| crystal | system | functional | remark | result |
|---|---|---|---|---|
| clean copper (100) surface | ordered monolayer of the phosphonic acid C4H11O3P (R-PO(OH)2 → RPO3H* + ½ H2, R = butyl), molecules packed at 4.51 per nm², 2 to a cell | r2SCAN+rVV10 on rev-vdW-DF2 geometries | not checked against measurements | reaction energy per molecule (from the uncoated surface and the gas, negative if favourable) -2.32 eV; work function of the uncoated surface 4.65 eV |
| bare (0001) surface of α-Al₂O₃ | ordered monolayer of the amine C4H11N (R-NH2 → RNH2*, R = butyl), molecules packed at 3.41 per nm², 2 to a cell | BEEF-vdW on rev-vdW-DF2 geometries | not checked against measurements | reaction energy per molecule (from the uncoated surface and the gas, negative if favourable) -1.73 eV |
| bare anatase TiO2(101) | ordered monolayer of the phosphonic acid C4H11O3P (R-PO(OH)2 → RPO3H* + H*, R = butyl, H* on a surface anion), 2.58 molecules per nm², 1 per cell | rev-vdW-DF2 | not checked against measurements | reaction energy per molecule (from the uncoated surface and the gas, negative if favourable) -2.51 eV; reaction energy per area (from the uncoated surface and the gas, negative if favourable) -6.5 eV/nm² |
| clean molybdenum (110) surface | ordered monolayer of the amine C10H6F17N (R-NH2 → RNH2*, R = 1H,1H,2H,2H-perfluorodecyl), molecules packed at 3.58 per nm², 1 to a cell | optB88-vdW on rev-vdW-DF2 geometries | not checked against measurements | reaction energy per molecule (from the uncoated surface and the gas, negative if favourable) -2.23 eV |